First-principles data

Crystal & Symmetry & System & Theory & Calculated VBM–CBM gap [eV] \\
\hline
MgCdHgTe3 & Imm2 & (010) surface, 9.2 Å film & HSE06@PBE & 1.99 \\